Calculated properties

We ran SCAN on HfS7SeSn3 (No. 160) (remark: doubtful: it includes the strain energy of another functional's geometry) and found that its formation enthalpy is -0.72 eV atom⁻¹.

We ran PET-OMat-S (machine-learned potential) on Li2Cd2PSb (R3m) and found that its elastic stiffness coefficient c44 is 24.39 GPa, its ν (Hill average) is 0.249, its longitudinal wave velocity of the polycrystalline aggregate is 3.906 km s⁻¹, its isotropic aggregate VS is 2.258 km s⁻¹ and its Debye temperature from elastic constants is 265.0 K.

When Cd6S5Te (No. 5) is calculated with Stillinger-Weber (force field), the mean atomic volume is 26.2 Å3/atom.

When Al6Ni3Pt2Ti (No. 38) (+0.75% axial strain in the [100] direction) is calculated with DFT (r2SCAN), the largest Pt–ligand distance in the first coordination shell is 3.300 Å.